zinc blende InP in F$\bar{4}$3m, nitrogen on the phosphorus site next to a missing phosphorus atom, in the lowest form on its migration path / r2SCAN (remark: a rival form or path lies close; this method missed its lab check) / relaxation volume ΔV$_{rel}$ of the +1 charge state, Fermi energy at the valence band edge -32.4 Å³ / charge-state +1 relaxation volume, Fermi level pinned to the conduction band edge -18.7 Å³
a-InGaZnO$_{4}$ slab with 6.9 surface OH per nm², reaction C3H9OSi* + H* → C3H10OSi at a full inhibitor layer of (dimethylamino)trimethylsilane (bound by SiMe3(NMe2) + H* → SiC3H9* + C2H7N; 3.4 per nm²), 1.16 nm² cell / transition-state theory on optB88-vdW//r²SCAN+rVV10 (remark: r2SCAN+rVV10 missed its lab check on layers' densities and losses; one patch of a glass that a learned potential made; the slab has a lower form) / E$_{A}$ (Arrhenius) for volatile product desorption at 250 °C 1.47 eV / base-10 logarithm of the product desorption rate constant in s⁻¹ at 250 °C 3.8
gaseous Ni(NH2)2, name: diamidonickel / CCSD(T)//ωB97X-D3(BJ) (remark: not checked against measurements; a structure keeps a stray imaginary mode) / adiabatic EA 1.45 eV / vertical electron detachment energy of the anion 1.46 eV
Cl-for-Ti substitution at the (131) twin boundary of C54-TiSi$_{2}$, 2.74 solute atoms per nm², with a the shortest axis and c the longest / PBEsol + Landauer transport (remark: the same calculation in r2SCAN missed its lab check on pure metals' clean boundaries; the solute changed the boundary's structure; may not be converged) / additional specific resistance due to the solute 0.22 fΩ m² / resistance-area product 2.14 fΩ m² / mean electron reflection probability 57.1 % / ballistic Landauer conductance per unit area 0.2671 ×10¹⁵ S/m²